Computed values

| Compound | Space group | Case | Method | Specific surface energy [J/m²] |
|---|---|---|---|---|
| (100) Ba11Sr4MgO16 surface | I4/mmm, No. 139 | - | r2SCAN | 0.40 |
| LiBiS2 | R-3m | (21-34) surface | r²SCAN+rVV10 | 0.51 |